r2SCAN on r2SCAN+rVV10 geometries gives a surface W atom (bonded to O and 10 W, and to O of the adsorbate; 1.0 Å below the adsorbate-free surface's top heavy atom; one of 2 alike) beside the adsorbed product of the step MoO2Cl2 → MoO2Cl* + Cl* on half-monolayer (2×1) phase of O in triply coordinated sites on W(110) (coverage 0.88 × 10¹⁴ cm⁻²) (remark: the product may have lower forms) a ground-state QTAIM charge of W of 0.70 e, a W Bader charge (core-hole state, incl. hole charge) of 0.16 e and a difference between the highest and lowest initial-state W 4f7/2 shifts of like atoms of 0.09 eV.